DFT results

Ge3LaPt (space group #107) was studied in DFT-PBEsol, where its unit-cell edge length a equals 4.494 angstrom and its lattice parameter c equals 9.835 angstrom.

Within DFT (r2SCAN), NiAs-type scandium monotelluride is found to have a unit-cell edge length a of 4.142 angstrom and a lattice parameter c of 6.909 angstrom. Experimentally, it has a = 4.12, c = 6.748 Å (NiAs type).

Within DFT (r2SCAN), AgBiCaSr (space group #216) is found to have a unit-cell edge length a of 7.842 angstrom.

Within DFT (r2SCAN), Se substituting for Si in tetragonal SiS2 (space group I-42d) (1 in 8) is found to have a unit-cell edge length a of 5.623 angstrom, a lattice parameter c of 8.756 angstrom, an average distance from the impurity site to the 4 nearest atoms of 2.411 angstrom and a relative change in mean atomic volume of 3.194 %.

Within DFT-PBEsol, Mn substituting for Co (Mn_Co) in CoCuIrRh (space group #156) (sublattice concentration 1/9) is found to have a unit-cell edge length a of 2.646 angstrom, a lattice parameter c of 8.349 angstrom, an average distance from the impurity site to the 12 nearest atoms of 2.593 angstrom and a relative change in mean atomic volume of -0.032 %.

Within DFT (r2SCAN), defect chalcopyrite mercury gallium sulfide (space group #82) is found to have a unit-cell edge length a of 5.588 angstrom and a lattice parameter c of 10.26 angstrom. As measured, it has a = 5.507, c = 10.23 Å (tetragonal).

Li substituting for In (Li_In) in wurtzite indium(III) arsenide (sublattice concentration 1/18) was studied in DFT (r2SCAN), where its unit-cell edge length a equals 4.283 angstrom, its lattice parameter c equals 7.090 angstrom, its average distance from the impurity site to the 4 nearest atoms equals 2.523 angstrom and its relative change in mean atomic volume equals -1.110 %.

Within DFT-PBEsol, Cd substituting for Na (Cd_Na) (site 1 of 2) in MgNa2Se4Sn (space group #82) (sublattice concentration 1/8) is found to have a unit-cell edge length a of 6.645 angstrom, a lattice parameter c of 10.70 angstrom, an average distance from the impurity site to the 4 nearest atoms of 2.695 angstrom and a relative change in mean atomic volume of 3.042 %.

Within DFT (r2SCAN), PPb3Zr5 (space group #193) is found to have a unit-cell edge length a of 8.684 angstrom and a lattice parameter c of 6.049 angstrom.

Cu substituting for Ni in HfNi2Si2 (space group I4/mmm) (25% Cu) was studied in DFT (r2SCAN), where its unit-cell edge length a equals 3.717 angstrom, its lattice parameter c equals 9.767 angstrom, its average distance from the impurity site to the 4 nearest atoms equals 2.295 angstrom and its relative change in mean atomic volume equals 1.118 %.

Within DFT-PBEsol, Au2EuGe2 (space group #69) is found to have a unit-cell edge length a of 6.233 angstrom, a lattice constant b of 6.236 angstrom, a lattice parameter c of 10.36 angstrom, a mass per unit volume of 11.40 g/cm³, an average nearest-neighbor distance of 2.682 angstrom and an average distance from Au to its 4 nearest neighbors of 2.596 angstrom.

Cd substituting for Ag (Cd_Ag) in Ag4Zn (space group #12) (sublattice concentration 1/24) was studied in DFT (r2SCAN), where its unit-cell edge length a equals 9.121 angstrom, its lattice constant b equals 4.065 angstrom, its lattice parameter c equals 6.447 angstrom, its average distance from the impurity site to the 12 nearest atoms equals 2.898 angstrom and its relative change in mean atomic volume equals 0.618 %.